With LAK, we obtain for the (110) surface of AlTaO4 (I41md) (9.2 Å film) a valence band maximum below the vacuum level of 8.4 eV.

Calculations on a sheet of ZrSSe (P3m1) (2 layers) with rev-vdW-DF2 (remark: doubtful) yield a valence band maximum below the vacuum level of 6.0 eV.

With PBE+D3, we obtain for beta-Ge₃N₄(0001) surface (P6₃/m, hexagonal) (7.8 Å slab) a valence band maximum below the vacuum level of 5.8 eV.

With LDA, we obtain for a freestanding sheet of Mo1 S3 Te1 W1 (Pm, monoclinic) (1L) (remark: doubtful) a valence band maximum below the vacuum level of 6.1 eV.